Simulation summary

Within PET-OMat-S (machine-learned potential), InMnNiCu (P4/nmm, no. 129) (1/1 superlattice) is found to have an enthalpy of formation of 0.0 eV per atom.
Within DFT (PBE), Ge$_2$TeS$_3$ (C2, no. 5) is found to have an electron effective mass m* of 0.88 m₀.
Within DFT (PBE), VAl$_2$SbO$_8$ (P3m1, no. 156) (1/1 superlattice) is found to have an atomic volume of 23 Å^3/atom.
Within DFT-LDA, a sheet of MoS2 (two layers, turned 180°, S over Mo) is found to have a theoretical lowest direct bandgap of 1.749 eV.
Within DFT (PBEsol), BiCa$_2$ (I4/mmm, no. 139) is found to have an enthalpy of formation of -0.8 eV per atom.
A 2D sheet of NbNI (2L, parallel orientation, I eclipsing I) was studied in PBE+D3(BJ), where its WF equals 3.6 eV.
Within DFT (PBEsol), ScInN2 (P3m1) (2 + 2 superlattice) is found to have a theoretical band gap of 1.2 eV.
Co$_2$Ru$_4$WMo (P$\bar{6}$m2, no. 187) (1/1 superlattice) was studied in r2SCAN meta-GGA, where its mean density of states in a window of roughly ±0.4 eV centred on E$_F$ equals 0.986 states/eV per atom, its spin polarization near the Fermi level equals -21.00 % and its largest on-site spin moment equals 2.004 μB.
Within RPBE+D3, a sheet of InGaSSe (remark: doubtful) is found to have an ionization potential (IP) of 6.4 eV.
Ga3AlP2SbAs (Cm) (1 + 1 superlattice) was studied in DFT (PBE), where its enthalpy of formation equals -0.3 eV per atom.
Within revPBE+D3(BJ), InAlPBr (Pm, no. 6) (4/4 superlattice) is found to have an atomic volume of 25 Å^3/atom.
Within r2SCAN meta-GGA, HfSTe (P3m1, no. 156) is found to have a mean density of states in a window of roughly ±0.4 eV centred on E$_F$ of 0.166 states/eV per atom.
Within PW91, PdCoFe (P3m1, no. 156) is found to have a net spin moment of 1.6 μB per atom.
Within DFT (PBE), Sc$_2$BiYO$_6$ (P$\bar{6}$m2, no. 187) (2/2 superlattice) is found to have an atomic volume of 14 Å^3/atom.
Within DFT (PBEsol), AlBSb$_2$ (P$\bar{4}$m2, no. 115) is found to have an enthalpy of formation of 0.3 eV per atom.
A 2D sheet of TlLuPI (180°-twisted bilayer, Tl-on-Lu stacking) was studied in vdW-DF-cx, where its theoretical band gap equals 1.2 eV.